Computed values

1. TiNi12 in I4/mmm, Al substituting for Ni (12-fold site), 1 in 24: r2SCAN lattice parameter a 7.989 Å, lattice parameter c 4.605 Å, mean dopant–neighbour distance over the 12 closest atoms 2.541 Å, per-atom volume change ΔV/V_0 0.836 %
2. Cu3STe3V in R3m: PET-OMAD-S+D3(BJ) (machine-learned potential) second-order elastic constant C44 17.32 GPa, maximum zone-centre phonon frequency ω_max of the modelled cell 406.4 cm^-1, ν (Hill average) 0.302, polycrystalline longitudinal elastic wave velocity v_l 3.301 km s⁻¹, transverse acoustic velocity v_T in polycrystalline form 1.758 km s⁻¹, elastic-constant Debye temperature T_D 210.1 K